First-principles data

Compound & Space group & Theory & Share of sunlight that a flat surface absorbs [%] & Plasmonic quality −ε1/ε2 at 450 nm & Reflectance at 450 nm [%] & Contrast of the reflectance between polarisations at 450 nm [points] \\
\hline
ZrTi3Sn2C2 & P3m1 & DFT (r2SCAN) & 47 & 0.00 & 48 & 4 \\